Calculated properties

## a-InGaZnO4 at a low density of 4.75 g/cm³, H atom (neighbours Ga at 1.68 Å (which has 4 O), Zn at 1.83 Å (3 O); nearest O at 2.55 and 2.59 Å) at interstitial H (charge -1; as H on metal; nearest metals Ga at 1.7 Å, Zn at 1.8 Å, Ga at 3.1 Å, In at 3.4 Å and In at 3.5 Å)
HSE06 on r²SCAN geometries results
remark: such values missed their lab check, which had only other elements; a learned potential made the glass; usually not the lowest form at this charge
²H QCC (C_Q): 0.063 MHz
EFG asymmetry parameter η: 0.28